{"compound": "AlP/ZnS on AlP(110)", "method": "HSE06 with spin–orbit coupling", "remark": "this method failed a lab check: barrier for electrons", "conduction-band edge of the second layer above that of the first layer [eV]": 0.320}